DFT results

We ran HSE12 on hexagonal ZrTaGa<sub>4</sub> (P6/mmm, #191) and found that its electronic density of states near the Fermi level (within about 0.2 eV) is 0.624 states/eV per atom.
When tetragonal NbCr<sub>6</sub>Mo (P4/mmm, #123) is calculated with r2SCAN+rVV10, the electronic density of states near the Fermi level (within about 0.2 eV) is 0.502 states/eV per atom.